First-principles data

When the oxygen-hafnium pair (Oᵢ–Hf_Si) in β-Si₃N₄ (space group P6₃/m) (μ_tot(q = -1) = 1 μB, μ_tot(q = -2) = 0 μB, q = -2 in a metastable atomic configuration) is calculated with DD-r²SCAN (remark: one charge is never the lowest (negative U)), the configuration-coordinate difference ΔQ between the q = -1 and q = -2 equilibrium geometries is 2.96 amu^½ Å and the largest single-atom relaxation between charge states -1 and -2 is 0.27 angstrom.